First-principles data

HSE06 gives SnCdPb2Se4 in R3m (+1.6% axial strain along [0001] at fixed cross-section) a min. optical phonon freq. at Γ (imag. as negative) of 29.93 cm^-1.